Computed values

| crystal | space group | method | remark | excess enthalpy over a mechanical mixture of Pbam NaTe and Pbam CsTe [meV atom⁻¹] |
|---|---|---|---|---|
| Cs<sub>5</sub>Na<sub>3</sub>Te<sub>8</sub> | Cm | SG4 | doubtful: the cell and its end members may not have kept one structure | 15.27 |